FeCoNi4S8 (I-4m2), neutral Co interstitial, 28-atom cell by DFT (r2SCAN) → DOS within ~0.4 eV of EF 0.506 states/eV per atom
orthorhombic Ni4Pd5 (#71), Cu substitutional on Ni (Cu(Ni)), x_Cu = 25% by DFT-PBEsol → DOS within ~0.4 eV of EF 1.402 states/eV per atom, spin polarization around the Fermi energy -48.77 %, total spin magnetic moment of the cell 3.555 μB, max. atomic spin moment ms 0.830 μB